DFT-r2SCAN predicts that Al3 Ir3 Ni2 Ti2 (P4mm) has a DOS within ~0.2 eV of EF of 0.630 states/eV per atom. rSCAN gives B19 NbPt a DOS within ~0.2 eV of EF of 0.821 states/eV per atom and an average Fermi velocity of 4.259 10⁵ m/s. r2SCAN+rVV10 gives Co2 Hf1 Si2 (I4/mmm) (uniaxially strained by +3% along [110], zero transverse strain) a DOS within ~0.2 eV of EF of 0.515 states/eV per atom. HSEsol gives Ti4Pt2Si3Ge (Amm2) a DOS within ~0.2 eV of EF of 0.359 states/eV per atom. SOGGA11 gives AgTlRuF6 (F-43m) (remark: doubtful: the average over energy may be far from the value at the Fermi level itself, and can even change the other way) a DOS within ~0.2 eV of EF of 0.864 states/eV per atom. DFT-r2SCAN gives Ga1 Re2 Ta1 (P4/mmm) a DOS within ~0.2 eV of EF of 0.735 states/eV per atom and an average Fermi velocity of 4.644 10⁵ m/s. DFT-r2SCAN gives Ca2CuO3 (dicalcium cuprate) (Immm) (at 10 gigapascals) a DOS within ~0.2 eV of EF of 0.110 states/eV per atom. rVV10 predicts that Cr1 Mo8 (I4/mmm) has a DOS within ~0.2 eV of EF of 0.638 states/eV per atom.